First-principles data

As dangling bond (backed by one Al, one Ga and one In) with added H near the interface of Al2O3 on As-terminated In0.5Ga0.5As(001), site in In0.5Ga0.5As, distance to interface 2 = 0.8 Å, lower (001) face with As termination, next to Al2O3
functional: HSE06 hybrid DFT
remark: one site in one model; a lower structure may be missing; not checked against measurements
binding energy (positive if bound) relative to interstitial H 9.1 Å into the In0.5Ga0.5As (Fermi level at the CBM of In0.5Ga0.5As): 1.28 eV